DFT results

* β-silver gallate, (010) surface, 3.5 Å film: DFT (r2SCAN) ionization energy 6.44 eV
* WMoRu6 (space group P-3m1), (0001) surface, 8.6 Å film: DFT-PBEsol density of states within about 0.2 eV of the Fermi level 1.006 states/eV per atom
* Ta2WC3 (space group I4/mmm): MVS density of states within about 0.2 eV of the Fermi level 0.361 states/eV per atom
* HfZrN2O (space group I4mm): DFT (r2SCAN) volume 17.5 Å³ per atom
* In2Ga4BP7 (space group Cm), neutral antisite gallium on the indium sublattice (site 1 of 2), 28-atom cell: r2SCAN+D3(BJ) computed widest gap near the Fermi level 1.068 eV, computed gap between filled and empty levels 1.068 eV
* GaAl7P8 (space group P-42m), Si substituting for Al (site 2 of 4), 1 in 14: DFT (LDA) (remark: doubtful: it includes the strain energy of another functional's geometry) substitution energy 1.52 eV
* Hf3TaNb2C6 (space group C2/m), (010) surface, 9.6 Å film: HSE12s work function 3.57 eV
* Cu2Ni4Pd (space group Cm): BEEF-vdW density of states within about 0.4 eV of the Fermi level 1.296 states/eV per atom, spin polarisation near the Fermi level -51.21 %, largest spin moment on one atom 0.586 μB